Calculated properties

CaAgAs (P-62m, No. 189) by PET-OMAD, quasi-harmonic to first order (on a structure that the potential relaxed and DFT didn't) => average linear thermal expansion coefficient at 300 K (machine-learning potential) 18.6 10⁻⁶/K, Grüneisen parameter γ at 300 K (MLIP) 1.89, α_a(300 K) from a machine-learned interatomic potential 18.9 10⁻⁶/K, coefficient of thermal expansion in the b direction at 300 K calculated with a machine learning interatomic potential 18.9 10⁻⁶/K, axial thermal expansivity (1/c)(dc/dT) at 300 K from an ML potential 18.1 10⁻⁶/K
Mg2Pd5CdPb2 (R3m) by a learned potential, quasi-harmonic to first order, on a structure that the potential relaxed and DFT didn't => average linear thermal expansion coefficient at 300 K (machine-learning potential) 17.7 10⁻⁶/K, mean linear thermal expansion coefficient from 300 to 1000 K predicted by a machine-learning potential 18.0 10⁻⁶/K, Grüneisen parameter γ at 300 K (MLIP) 2.65, constant-volume temperature derivative of pressure at 300 K from a machine-learned force field 6.22 MPa/K, α_a(300 K) from a machine-learned interatomic potential 17.7 10⁻⁶/K, coefficient of thermal expansion in the b direction at 300 K calculated with a machine learning interatomic potential 17.7 10⁻⁶/K